harmonic transition-state theory on RPBE//rev-vdW-DF2 gives MoN(CO)<sub>2</sub>* → MoN(CO)* + CO* on Mo(110) a log10 of the rate constant of the forward reaction in s⁻¹ at 200 °C of 9.7, a log10 of the rate constant of the forward reaction in s⁻¹ at 300 °C of 10.3, a log10 of the rate constant of the forward reaction in s⁻¹ at 400 °C of 10.7 and a log10 of the reverse rate constant in s⁻¹ at 300 °C, per site at unit coverages of 10.3.
harmonic transition-state theory on rev-vdW-DF2 gives CCHO* dissociation into HCO* and C* on Ru(0001) (remark: this method missed its lab check on barriers) a log10 of the rate constant of the forward reaction in s⁻¹ at 200 °C of 7.3, a log10 of the rate constant of the forward reaction in s⁻¹ at 300 °C of 8.3, a log10 of the rate constant of the forward reaction in s⁻¹ at 400 °C of 9.0 and a log10 of the reverse rate constant in s⁻¹ at 300 °C, per site at unit coverages of 7.3.